Simulation summary

When cubic Rb₂GeF₆ is calculated with r2SCAN meta-GGA, the average frequency weighted by the Rb partial VDOS is 78 cm^-1, the average frequency weighted by the Ge partial VDOS is 309 cm^-1 and the average frequency weighted by the F partial VDOS is 309 cm^-1.

We ran r2SCAN+rVV10 on Sr₄SnTe₅ (strontium tin telluride) (space group #79) and found that its average frequency weighted by the Sr partial VDOS is 107 cm^-1, its average frequency weighted by the Sn partial VDOS is 72 cm^-1 and its average frequency weighted by the Te partial VDOS is 88 cm^-1.

When Sr₂ZrO₄ (strontium zirconium oxide) (space group #55) is calculated with r2SCAN meta-GGA, the average frequency weighted by the Sr partial VDOS is 155 cm^-1, the average frequency weighted by the Zr partial VDOS is 210 cm^-1 and the average frequency weighted by the O partial VDOS is 384 cm^-1.

When TeO₃ (space group #52) is calculated with r2SCAN meta-GGA, the average frequency weighted by the Te partial VDOS is 251 cm^-1 and the average frequency weighted by the O partial VDOS is 476 cm^-1.

When Ho(TeO₃)Cl (space group #62) is calculated with r2SCAN meta-GGA, the average frequency weighted by the Ho partial VDOS is 133 cm^-1, the average frequency weighted by the Te partial VDOS is 183 cm^-1, the average frequency weighted by the Cl partial VDOS is 135 cm^-1 and the average frequency weighted by the O partial VDOS is 428 cm^-1.

We ran r2SCAN+rVV10 on K₂NbCl₆ (potassium niobium chloride) (space group #128) and found that its DOS-weighted average phonon frequency ω_av is 148 cm^-1, its Debye temperature Θ_D based on the mean phonon frequency ⟨ω⟩ is 284 K, its maximum phonon gap width Δω_max is 10 cm^-1, its zero-point energy is 27.5 meV per atom and its c_v at 298 K is 0.553 J/(g K).

We ran r2SCAN meta-GGA on the Ta-W compound TaW₃ (space group #10) and found that its average frequency weighted by the Ta partial VDOS is 167 cm^-1 and its average frequency weighted by the W partial VDOS is 161 cm^-1.

When MgZn2O3 (space group Imm2) is calculated with r2SCAN meta-GGA, the average frequency weighted by the Mg partial VDOS is 361 cm^-1, the average frequency weighted by the Zn partial VDOS is 185 cm^-1 and the average frequency weighted by the O partial VDOS is 453 cm^-1.

When U₂RuC₂ (uranium ruthenium carbide) (space group #139) is calculated with r2SCAN meta-GGA, the average frequency weighted by the U partial VDOS is 120 cm^-1, the average frequency weighted by the Ru partial VDOS is 130 cm^-1 and the average frequency weighted by the C partial VDOS is 435 cm^-1.

We ran r2SCAN+rVV10 on Sb₂Te₃ (space group #164) and found that its average frequency weighted by the Sb partial VDOS is 91 cm^-1 and its average frequency weighted by the Te partial VDOS is 89 cm^-1.

We ran r2SCAN+rVV10 on Sr₂CuO₂Br₂ (space group #139) and found that its average frequency weighted by the Sr partial VDOS is 138 cm^-1, its average frequency weighted by the Cu partial VDOS is 203 cm^-1, its average frequency weighted by the O partial VDOS is 353 cm^-1 and its average frequency weighted by the Br partial VDOS is 107 cm^-1.

We ran r2SCAN+U on FeCrIrO6 (space group P-31c) and found that its DOS-weighted average phonon frequency ω_av is 379 cm^-1, its Debye temperature Θ_D based on the mean phonon frequency ⟨ω⟩ is 727 K, its maximum phonon gap width Δω_max is 36 cm^-1, its zero-point energy is 70.5 meV per atom and its c_v at 298 K is 0.422 J/(g K).

When Ag₂CuSbSe₄ (space group #121) is calculated with r2SCAN+rVV10, the DOS-weighted average phonon frequency ω_av is 120 cm^-1, the Debye temperature Θ_D based on the mean phonon frequency ⟨ω⟩ is 230 K, the maximum phonon gap width Δω_max is 12 cm^-1, the zero-point energy is 22.3 meV per atom and the c_v at 298 K is 0.269 J/(g K).

We ran r2SCAN meta-GGA on Ba6Ca2RuIr3O18 (space group Cm) and found that its average frequency weighted by the Ba partial VDOS is 82 cm^-1, its average frequency weighted by the Ca partial VDOS is 271 cm^-1, its average frequency weighted by the Ru partial VDOS is 248 cm^-1, its average frequency weighted by the Ir partial VDOS is 195 cm^-1 and its average frequency weighted by the O partial VDOS is 380 cm^-1.

When the Ni-Hf-Ga compound Ni₂HfGa (space group #225) is calculated with r2SCAN meta-GGA, the average frequency weighted by the Ni partial VDOS is 143 cm^-1, the average frequency weighted by the Hf partial VDOS is 127 cm^-1 and the average frequency weighted by the Ga partial VDOS is 165 cm^-1.

We ran r2SCAN meta-GGA on CaCu5-type NdPt₅ and found that its average frequency weighted by the Nd partial VDOS is 82 cm^-1 and its average frequency weighted by the Pt partial VDOS is 119 cm^-1.